Q: What does hybrid DFT (HSE06) give for a (100) slab of TiZrAs [I4/mmm] (5.6 Å film)?
A: The computed energy gap is 0.00 eV.

Q: What does DFT (PBEsol) give for a nickel dopant on an aluminum site in gamma titanium aluminide (1 in 16)?
A: The DOS within ~0.4 eV of EF is 0.918 states/eV per atom.

Task: estimate the N12 result for Ga substituting for Hg (site 1 of 2) in AgHg2BSe4 [I-4] (1 in 8) (remark: doubtful: it includes the strain energy of another functional's geometry).
Answer: substitution energy E_sub -0.53 eV

Q: What does DFT (PBEsol) give for Mn2TaSi [Fm-3m]?
A: The atomic volume is 12.2 A^3/atom.

Task: estimate the r2SCAN+D3(BJ)-ATM result for a (010) slab of HgCd2Se2Te [Cm] (11.0 Å film).
Answer: ionization energy 5.62 eV

Task: estimate the r2SCAN+D3(BJ)-ATM+SOC result for a two-dimensional (2D) nanosheet of In2SeS [P63mc] (1 layer).
Answer: energy of cleavage 0.22 J/m2

Task: estimate the hybrid DFT (HSE06) result for YMo2Si2C [P4/mmm].
Answer: DOS within ~0.4 eV of EF 0.361 states/eV per atom

Q: What does AM05 give for the (11-20) surface of ScNbN2 [P63/mmc] (7.6 Å film)?
A: The vacuum work function is 2.72 eV.

Q: What does HSEsol give for Ga2In2SSe3 [Pm]?
A: The computed energy gap is 1.48 eV.

Task: estimate the PET-OMat-S (machine-learned potential) result for In4Cr2SeS7 [Cm].
Answer: incompressibility 54 GPa

Task: estimate the PBEsol+DMFT result for a (100) slab of TiPrGe [P4/nmm] (8.0 Å film) (remark: 4f levels left out).
Answer: computed energy gap 0.00 eV

Task: estimate the hybrid DFT (HSE06) result for a tantalum dopant on a tungsten site in Ti2WSiC4 [P3m1] (1 in 4).
Answer: substitution energy E_sub -1.66 eV

Q: What does r2SCAN+rVV10 give for a two-dimensional (2D) nanosheet of HfLi2Br6 [P-31m] (1 layer) (remark: doubtful: it includes the strain energy of another functional's geometry)?
A: The formation enthalpy is -1.84 eV per atom.

Task: estimate the DFT (PBEsol) result for Ni4Pt2Pd2SiGe3 [Pm].
Answer: atomic volume 13.1 A^3/atom

Q: What does r2SCAN+D3(BJ)-ATM give for a cadmium dopant on a gallium site in AlGaMgO4 [C2/m] (1 in 6)?
A: The net magnetic moment of the simulation cell (spin only) is 1 μB and the largest on-site spin moment is 0.262 μB.

Task: estimate the DFT (PBEsol) result for Cu5Co3 [P2/m].
Answer: atomic volume 11.0 A^3/atom